Calculated properties

formula & symmetry & functional & result \\
\hline
Mn$_4$HgS$_4$Te & Cm, monoclinic & DFT (PBEsol) & heat of formation -0.26 eV/atom \\
beta-HgS & F-43m & DFT (r2SCAN) & ΔE (vs. R3m phase) -1.75 meV per atom \\